First-principles data

When a neutral hydrogen interstitial defect in willemite-II Si3N4 (28-atom supercell, elemental reference states) is calculated with DFT-PBE (remark: doubtful: it includes the strain energy of another functional's geometry), the defect formation enthalpy ΔH_f is 3.47 eV.